DFT results

formula & space group & method & imaginary dielectric function ε$_{2}$ (interband only) at 0.5 eV & imaginary dielectric function ε$_{2}$ (interband only) at 0.75 eV & imaginary dielectric function ε$_{2}$ (interband only) at 1 eV & imaginary dielectric function ε$_{2}$ (interband only) at 1.25 eV & imaginary dielectric function ε$_{2}$ (interband only) at 1.5 eV & imaginary dielectric function ε$_{2}$ (interband only) at 2 eV \\
\hline
Ba2SrIn2Bi4 & C2/m & r2SCAN+rVV10 & 14 & 9.7 & 7.4 & 8.8 & 9.4 & 13 \\
YAu2Ge & Cmcm & DFT (r2SCAN) & 29 & 22 & 18 & 21 & 18 & 25 \\